crystal	space group	functional	result
Ca3Ni4B4N3	I4/mmm	DFT (r2SCAN)	volume-specific absorption cross-section σ$_{abs}$/V of a small sphere in H₂O (400–700 nm) 23 μm²/μm³; volume-specific absorption cross-section σ$_{abs}$/V of a small sphere in H₂O (700–1350 nm) 7.4 μm²/μm³
C10H10Br4Cl2N2O2U	P-1	r2SCAN+rVV10	number of electrons in occupied 2p states per N atom 3.5; nitrogen 2p band centre (filled states only, valence band top at zero) -7.01 eV; number of electrons in occupied 1s states per H atom 0.6; hydrogen 1s band centre (filled states only, valence band top at zero) -6.33 eV; number of electrons in occupied 6d states per U atom 1.9; uranium 6d band centre (filled states only, valence band top at zero) -2.57 eV
KNa2ScI6	R3	r2SCAN+rVV10	average volume per atom 39 Å3/atom
MgIrGa4	Pmma	DFT (r2SCAN)	N_5d(E$_F$) of Ir in states/(eV·Ir atom) 0.19; N_4s(E$_F$) of Ga in states/(eV·Ga atom) 0.028; N_4p(E$_F$) of Ga in states/(eV·Ga atom) 0.16